Computed values

Crystal	Symmetry	System	Theory	Remark	Result
Bi3 Se4	R-3m, no. 166	(0001) slab, Se-terminated, with Bi beneath	r2SCAN+rVV10	-	E_surf 0.15 J/m^2
GeSe₀.₁₃₃Te₀.₈₆₇	R3m, no. 160	random solid solution	HSE	-	separation between the VBM and the conduction-band edge close to wave vector (0.37, 0, 0.44) 0.99 eV
high-temperature V₃O₅	C2/c, no. 15	(132) slab, V₃O₅-terminated, with V₃O₅ beneath	r²SCAN	-	E_surf 1.66 J/m^2
InGaS3	Cmc21	-	r2SCAN+rVV10	-	layer thickness between outermost atomic planes 7.12 angstrom; interlayer d-spacing of the bulk 9.62 angstrom; minimum interatomic separation between neighbouring layers 3.74 angstrom
C₅H₉Cl₅MoNO₂	P2₁, no. 4	(100) slab, H-terminated, with H, half a layer of H, 2 C, half a layer of H, OH and Cl beneath, from the bulk band edges	HSE	-	ionization potential 6.34 eV
ordered In₀.₅Al₀.₅N	Pmc2₁, no. 26	C-on-N substitution, Wyckoff position 2a (0, 0.19, 0.59)	r2SCAN with HSE06 band edges	-	emission FWHM at 300 K for electron capture in charge state 0 0.42 eV
Li8 O9 Ta2	P-1, no. 2	Mg-on-Li substitution, 2i site at (0.29, 0.63, 0.05)	r2SCAN with HSE06 band edges	further charges may be stable	number of unpaired spins in charge state +1 0.00; number of unpaired spins in charge state 0 1
Co1 F4 Rb2	I4/mmm, no. 139	(114) slab, RbF-terminated, with half a layer of F and Co beneath, from the bulk band edges	r2SCAN+U	-	E_vac − E_CBM 1.28 eV
SmRhSi3	I4mm	(100) surface, ending in SmRhSi3 over SmRhSi3	r²SCAN	-	electron work function 4.05 eV
Ca1 Mg3 N4 Si1	I4₁/a, no. 88	Sm-on-Ca substitution	r2SCAN with HSE06 band edges	further charges may be stable	emission FWHM at 300 K for hole capture in charge state 0 0.51 eV
Au1 In5 Te8	C2, no. 5	(001) slab, InTe₂-terminated, with Te beneath, from the bulk band edges	r2SCAN+rVV10	-	E_vac − E_CBM 4.42 eV
F1 Fe1 O3 Se1	P2₁/c, no. 14	(001) slab, O-terminated, with Se beneath, from the bulk band edges	HSE	-	ionization potential 7.54 eV